Computed values

With DFT-r2SCAN, we obtain for orthorhombic LaInAl (Immm) a shear modulus of 43.7 GPa, a Young's modulus of 105 GPa, a Poisson ratio of 0.21, a density of 5.63 g/cm³, a hydrostatic bulk modulus of 57.0 GPa and a universal anisotropy index of 0.34.
With DFT-r2SCAN, we obtain for hexagonal NbRhGa (P6$_{3}$/mmc) a shear modulus of 72.1 GPa, a Young's modulus of 194 GPa, a Poisson ratio of 0.34, a density of 9.76 g/cm³, a hydrostatic bulk modulus of 205 GPa and a universal anisotropy index of 0.94.
Calculations on tetragonal Sr$_{2}$Ir$_{4}$ZnSb$_{3}$ (P-4m2) with DFT-r2SCAN yield a shear modulus of 37.2 GPa, a Young's modulus of 101 GPa, a Poisson ratio of 0.36, a density of 10.8 g/cm³, a hydrostatic bulk modulus of 124 GPa and a universal anisotropy index of 0.35.
With DFT-r2SCAN, we obtain for Ti5MoN6 (C2/m) a shear modulus of 180 GPa, a Young's modulus of 451 GPa, a Poisson ratio of 0.26, a density of 6.07 g/cm³, a hydrostatic bulk modulus of 307 GPa and a universal anisotropy index of 0.34.
With DFT-r2SCAN, we obtain for Ba3MgRuIrO9 (P-3m1) a shear modulus of 58.7 GPa, a Young's modulus of 151 GPa, a Poisson ratio of 0.28, a density of 7.07 g/cm³, a hydrostatic bulk modulus of 116 GPa and a universal anisotropy index of 0.22.
Calculations on tetragonal Ca$_{2}$CuO$_{2}$Cl$_{2}$ (I4/mmm) with DFT-r2SCAN yield a shear modulus of 37.0 GPa, a Young's modulus of 91.1 GPa, a Poisson ratio of 0.23, a density of 3.63 g/cm³, a hydrostatic bulk modulus of 37.8 GPa and a universal anisotropy index of 2.9.
Calculations on monoclinic Sr$_{2}$LaNbO$_{6}$ (P2$_{1}$/c) with DFT-r2SCAN yield a shear modulus of 57.8 GPa, a Young's modulus of 151 GPa, a Poisson ratio of 0.31, a density of 5.55 g/cm³, a hydrostatic bulk modulus of 132 GPa and a universal anisotropy index of 0.34.
Calculations on EuAgBi (P63/mmc) with r2SCAN+rVV10 yield a shear modulus of 27.1 GPa, a Young's modulus of 67.8 GPa, a Poisson ratio of 0.25, a density of 9.35 g/cm³, a hydrostatic bulk modulus of 39.1 GPa and a universal anisotropy index of 0.79.
Calculations on Y2Ge2Bi (P4/mbm) with DFT-r2SCAN yield a shear modulus of 15.1 GPa, a Young's modulus of 42.5 GPa, a Poisson ratio of 0.40, a density of 7.28 g/cm³, a hydrostatic bulk modulus of 73.3 GPa and a universal anisotropy index of 4.9.
With r2SCAN+rVV10, we obtain for triclinic C$_{3}$H$_{3}$N$_{7}$O$_{3}$ (P-1) a shear modulus of 8.7 GPa, a Young's modulus of 22.2 GPa, a Poisson ratio of 0.28, a density of 1.84 g/cm³, a hydrostatic bulk modulus of 15.3 GPa and a universal anisotropy index of 5.4.
Calculations on tetragonal La$_{2}$Au$_{4}$Al$_{3}$Sn (P-4m2) with DFT-r2SCAN yield a shear modulus of 37.8 GPa, a Young's modulus of 100 GPa, a Poisson ratio of 0.33, a density of 9.72 g/cm³, a hydrostatic bulk modulus of 98.1 GPa and a universal anisotropy index of 0.49.
Calculations on tetragonal La$_{8}$SiAs$_{5}$ (I-4) with r2SCAN+rVV10 yield a shear modulus of 32.8 GPa, a Young's modulus of 84.4 GPa, a Poisson ratio of 0.29, a density of 6.46 g/cm³, a hydrostatic bulk modulus of 65.9 GPa and a universal anisotropy index of 0.19.